Computed values

[LAK on r2SCAN geometries] amorphous InGaZnO4, O atom (bonded to 2 In and 1 Ga at 1.93 to 2.20 Å), defect-free, quenched sample 4 (remark: such values missed their lab check; a learned potential made the glass): C_Q(¹⁷O) = 4.17 MHz